Computed values

At the a dielectric-dependent hybrid + SOC level, the LaAlO$_3$/YAlO$_3$ heterojunction, pseudomorphic on LaAlO$_3$(001) (remark: this method failed a lab check: barrier for electrons) shows a barrier height for electrons going from LaAlO$_3$ to YAlO$_3$ of 1.946 eV.

At the HSE06 + SOC level, the In$_{0.25}$Ga$_{0.75}$As$_{0.625}$Sb$_{0.375}$/In$_{0.25}$Ga$_{0.75}$As$_{0.4375}$Sb$_{0.5625}$ heterojunction, pseudomorphic on InAs$_{0.5}$P$_{0.5}$(001) shows a barrier height for electrons going from In$_{0.25}$Ga$_{0.75}$As$_{0.625}$Sb$_{0.375}$ to In$_{0.25}$Ga$_{0.75}$As$_{0.4375}$Sb$_{0.5625}$ of 0.124 eV, a barrier height for holes going from In$_{0.25}$Ga$_{0.75}$As$_{0.625}$Sb$_{0.375}$ to In$_{0.25}$Ga$_{0.75}$As$_{0.4375}$Sb$_{0.5625}$ of -0.078 eV, a computed band gap E$_g$ of In$_{0.25}$Ga$_{0.75}$As$_{0.625}$Sb$_{0.375}$ of 0.380 eV and a computed band gap E$_g$ of In$_{0.25}$Ga$_{0.75}$As$_{0.4375}$Sb$_{0.5625}$ of 0.426 eV.

According to HSE06 + SOC, MgS/Si0.0625Ge0.9375 on GaAs(110) (remark: this method failed a lab check: barrier for electrons) has a barrier height for electrons going from MgS to Si$_{0.0625}$Ge$_{0.9375}$ of -0.538 eV.

At the HSE06 + SOC level, the In$_{0.625}$Ga$_{0.375}$As$_{0.5625}$Sb$_{0.4375}$/InAs heterojunction, pseudomorphic on InAs(001) shows a barrier height for electrons going from In$_{0.625}$Ga$_{0.375}$As$_{0.5625}$Sb$_{0.4375}$ to InAs of -0.287 eV, a barrier height for holes going from In$_{0.625}$Ga$_{0.375}$As$_{0.5625}$Sb$_{0.4375}$ to InAs of 0.376 eV, a computed band gap E$_g$ of In$_{0.625}$Ga$_{0.375}$As$_{0.5625}$Sb$_{0.4375}$ of 0.211 eV and a computed band gap E$_g$ of InAs of 0.300 eV.

At the HSE06 + SOC level, the GaSb$_{0.5625}$As$_{0.4375}$/In$_{0.8125}$Al$_{0.1875}$As$_{0.4375}$P$_{0.5625}$ heterojunction, pseudomorphic on InAs$_{0.4375}$P$_{0.5625}$(110) shows a barrier height for electrons going from GaSb0.5625As0.4375 to In0.8125Al0.1875As0.4375P0.5625 of -0.108 eV, a barrier height for holes going from GaSb0.5625As0.4375 to In0.8125Al0.1875As0.4375P0.5625 of 0.723 eV, a computed band gap E$_g$ of GaSb0.5625As0.4375 of 0.487 eV and a computed band gap E$_g$ of In$_{0.8125}$Al$_{0.1875}$As$_{0.4375}$P$_{0.5625}$ of 1.101 eV.

According to HSE06 + SOC, the Al0.8125In0.1875As/Ga0.625Al0.375As heterojunction, pseudomorphic on Al0.8125In0.1875As(001) has a barrier height for electrons going from Al0.8125In0.1875As to Ga0.625Al0.375As of -0.068 eV, a barrier height for holes going from Al0.8125In0.1875As to Ga0.625Al0.375As of -0.314 eV, a computed band gap E$_g$ of Al0.8125In0.1875As of 1.969 eV and a computed band gap E$_g$ of Ga0.625Al0.375As of 1.588 eV.

At the a dielectric-dependent hybrid + SOC level, β-In0.25Ga1.75O3/β-Al0.25Ga1.75O3 on β-Ga2O3(010) shows a barrier height for electrons going from β-In$_{0.25}$Ga$_{1.75}$O$_3$ to β-Al$_{0.25}$Ga$_{1.75}$O$_3$ of 0.458 eV, a computed band gap E$_g$ of β-In$_{0.25}$Ga$_{1.75}$O$_3$ of 4.846 eV and a computed band gap E$_g$ of β-Al$_{0.25}$Ga$_{1.75}$O$_3$ of 5.240 eV.

At the HSE06 + SOC level, AlAs0.3125Sb0.6875/In0.75Al0.25As on InP(110) shows a barrier height for electrons going from AlAs$_{0.3125}$Sb$_{0.6875}$ to In$_{0.75}$Al$_{0.25}$As of -0.537 eV, a barrier height for holes going from AlAs$_{0.3125}$Sb$_{0.6875}$ to In$_{0.75}$Al$_{0.25}$As of 0.258 eV, a computed band gap E$_g$ of AlAs$_{0.3125}$Sb$_{0.6875}$ of 1.180 eV and a computed band gap E$_g$ of In$_{0.75}$Al$_{0.25}$As of 0.900 eV.

At the HSE06 + SOC level, the Cd$_{0.9375}$Hg$_{0.0625}$S/Mg$_{0.8125}$Cd$_{0.1875}$Se heterojunction, pseudomorphic on InP(001) shows a barrier height for electrons going from Cd0.9375Hg0.0625S to Mg0.8125Cd0.1875Se of 0.986 eV, a barrier height for holes going from Cd0.9375Hg0.0625S to Mg0.8125Cd0.1875Se of 0.064 eV, a computed band gap E$_g$ of Cd0.9375Hg0.0625S of 1.961 eV and a computed band gap E$_g$ of Mg0.8125Cd0.1875Se of 3.011 eV.

According to HSE06 + SOC, the Mg$_{0.4375}$Zn$_{0.5625}$Se/Cd$_{0.8125}$Zn$_{0.1875}$S heterojunction, pseudomorphic on InP(001) has a barrier height for electrons going from Mg0.4375Zn0.5625Se to Cd0.8125Zn0.1875S of -0.730 eV, a barrier height for holes going from Mg0.4375Zn0.5625Se to Cd0.8125Zn0.1875S of 0.237 eV, a computed band gap E$_g$ of Mg0.4375Zn0.5625Se of 2.645 eV and a computed band gap E$_g$ of Cd0.8125Zn0.1875S of 2.152 eV.

According to HSE06 + SOC, the Ga$_{0.875}$Al$_{0.125}$P/Ga$_{0.0625}$Al$_{0.9375}$P heterojunction, pseudomorphic on GaP(001) has a barrier height for electrons going from Ga0.875Al0.125P to Ga0.0625Al0.9375P of -0.509 eV, a barrier height for holes going from Ga0.875Al0.125P to Ga0.0625Al0.9375P of 0.482 eV, a computed band gap E$_g$ of Ga0.875Al0.125P of 2.230 eV and a computed band gap E$_g$ of Ga0.0625Al0.9375P of 2.203 eV.

At the HSE06 + SOC level, the GaSb/Al0.75In0.25Sb heterojunction, pseudomorphic on Al0.75In0.25Sb(001) shows a barrier height for electrons going from GaSb to Al0.75In0.25Sb of 0.732 eV, a barrier height for holes going from GaSb to Al0.75In0.25Sb of 0.427 eV, a computed band gap E$_g$ of GaSb of 0.259 eV and a computed band gap E$_g$ of Al0.75In0.25Sb of 1.417 eV.